{"compound": "Gd4Co3Ga16", "space_group": "P4/mmm", "method": "DFT-r2SCAN", "shear modulus G [GPa]": 66, "Young's modulus [GPa]": 161}
{"compound": "Na2CuO2", "space_group": "Immm, No. 71", "method": "DFT-r2SCAN", "shear modulus G [GPa]": 26, "Young's modulus [GPa]": 70}
{"compound": "Fe6CoGe", "space_group": "R3m, No. 160", "method": "DFT-r2SCAN", "shear modulus G [GPa]": 75, "Young's modulus [GPa]": 196}
{"compound": "Ni5GeP", "space_group": "P4/mmm", "method": "DFT-r2SCAN", "shear modulus G [GPa]": 80, "Young's modulus [GPa]": 212}
{"compound": "calcium titanium trioxide", "space_group": "R-3, No. 148", "method": "r²SCAN+U", "shear modulus G [GPa]": 67, "Young's modulus [GPa]": 174, "experimental value": "CaTiO3 (perovskite, Pnma): shear modulus = 104 GPa (isotropic aggregate value)"}
{"compound": "orthorhombic calcium hafnium oxide", "space_group": "Pnma, No. 62", "method": "DFT-PBEsol", "shear modulus G [GPa]": 97, "Young's modulus [GPa]": 243}
{"compound": "ordered RbSe0.5S0.5", "space_group": "P31m, No. 157", "method": "r²SCAN+rVV10", "shear modulus G [GPa]": 8, "Young's modulus [GPa]": 21}
{"compound": "Li6Ag2Sn", "space_group": "R-3m, No. 166", "method": "r²SCAN+rVV10", "shear modulus G [GPa]": 19, "Young's modulus [GPa]": 49}
{"compound": "ZnAlSbTe", "space_group": "R3m, No. 160", "method": "r²SCAN+rVV10", "shear modulus G [GPa]": 24, "Young's modulus [GPa]": 61}
{"compound": "Sc2SiAs", "space_group": "Cmcm", "method": "DFT-r2SCAN", "shear modulus G [GPa]": 62, "Young's modulus [GPa]": 153}
{"compound": "Nd5AsSe5", "space_group": "C2/m", "method": "DFT-r2SCAN", "shear modulus G [GPa]": 37, "Young's modulus [GPa]": 92}
{"compound": "Ni3RhSi4", "space_group": "P21/m", "method": "DFT-r2SCAN", "shear modulus G [GPa]": 87, "Young's modulus [GPa]": 226}
{"compound": "Pd6B", "space_group": "C2/c, No. 15", "method": "DFT-PBEsol", "shear modulus G [GPa]": 45, "Young's modulus [GPa]": 125}
{"compound": "Ca2Pd3", "space_group": "Immm, No. 71", "method": "DFT-r2SCAN", "shear modulus G [GPa]": 28, "Young's modulus [GPa]": 74}
{"compound": "Sc2GeO5", "space_group": "C2/c, No. 15", "method": "r²SCAN+rVV10", "shear modulus G [GPa]": 67, "Young's modulus [GPa]": 176}
{"compound": "BiSc6S4", "space_group": "P6_3/mmc, No. 194", "method": "r²SCAN+rVV10", "shear modulus G [GPa]": 44, "Young's modulus [GPa]": 113}
{"compound": "Dy2HfO5", "space_group": "P-1", "method": "DFT-r2SCAN", "shear modulus G [GPa]": 80, "Young's modulus [GPa]": 207}
{"compound": "NaZr4Se8", "space_group": "R-3m, No. 166", "method": "r²SCAN+rVV10", "shear modulus G [GPa]": 22, "Young's modulus [GPa]": 52}
{"compound": "MgPt2Ge", "space_group": "Cmcm, No. 63", "method": "DFT-r2SCAN", "shear modulus G [GPa]": 47, "Young's modulus [GPa]": 126}
{"compound": "In2TeS2", "space_group": "Cmc2_1, No. 36", "method": "r²SCAN+rVV10", "shear modulus G [GPa]": 12, "Young's modulus [GPa]": 31}
{"compound": "MnNiSi2", "space_group": "P2_1, No. 4", "method": "DFT-r2SCAN", "shear modulus G [GPa]": 110, "Young's modulus [GPa]": 276}
{"compound": "melilite-type Ba2MnGe2O7", "method": "r²SCAN+U", "shear modulus G [GPa]": 32, "Young's modulus [GPa]": 84}
{"compound": "LaO(O2)", "space_group": "Cmcm, No. 63", "method": "DFT-r2SCAN", "shear modulus G [GPa]": 38, "Young's modulus [GPa]": 101}
{"compound": "NaBiSeS", "space_group": "C2/m", "method": "r²SCAN+rVV10", "shear modulus G [GPa]": 23, "Young's modulus [GPa]": 57}
{"compound": "Zr3N2", "space_group": "Fddd, No. 70", "method": "r²SCAN+rVV10", "shear modulus G [GPa]": 96, "Young's modulus [GPa]": 248}
{"compound": "NaNi(SO4)F", "space_group": "C2/c, No. 15", "method": "r²SCAN+U", "shear modulus G [GPa]": 35, "Young's modulus [GPa]": 92}
{"compound": "Y4ZrN5", "space_group": "I4/m", "method": "DFT-r2SCAN", "shear modulus G [GPa]": 139, "Young's modulus [GPa]": 334}
{"compound": "BaAgSeF", "space_group": "P4/nmm, No. 129", "method": "r²SCAN+rVV10", "shear modulus G [GPa]": 26, "Young's modulus [GPa]": 67}
{"compound": "BaTiGeSi2O9", "space_group": "Ama2", "method": "DFT-r2SCAN", "shear modulus G [GPa]": 56, "Young's modulus [GPa]": 144}
{"compound": "BaAu5", "space_group": "P6/mmm, No. 191", "method": "r²SCAN+rVV10", "shear modulus G [GPa]": 22, "Young's modulus [GPa]": 60}
{"compound": "ordered ZnSe0.75S0.25", "space_group": "Pmm2, No. 25", "method": "r²SCAN+rVV10", "shear modulus G [GPa]": 31, "Young's modulus [GPa]": 81}
{"compound": "YBiFe6(BO3)8", "space_group": "P2, No. 3", "method": "r²SCAN+U", "shear modulus G [GPa]": 63, "Young's modulus [GPa]": 169}